Calculated properties

CdZnS2 (P63mc), P3m1 order with 50% unlike pairs by GGA-PBE -> average volume per atom 22.9 Å³ per atom
pyrite-type RuS2 (Pa-3, no. 205), -4.5% uniaxial deformation along [111], cell otherwise fixed by GGA-PBE (remark: doubtful) -> hole effective mass mh* harmonically averaged over directions 1.023 m_0
MgSnSeTe (R3m) by WC -> E_f -0.72 eV/atom
Ge1 Sn1 (P3m1, no. 156), (0001) biaxial strain, ε = +2% by DFT-LDA -> average volume per atom 29.0 Å³ per atom
HfZr3S8 (P-4m2) by GGA-PBE -> average electron effective mass 0.20 m_0
Fe2NiNO (I4mm), -2.4% biaxial strain in the (100) plane by SevenNet-0 (machine-learned potential) -> average volume per atom 9.4 Å³ per atom
Al1 Bi2 Co1 O6 (R3, no. 146) by vdW-DF-C09 -> computed energy band gap 0.66 eV
Au1 Cu2 Zr1 (Fm-3m, no. 225) by DFT-LDA (remark: doubtful: it includes the strain energy of another functional's geometry) -> E_f -0.28 eV/atom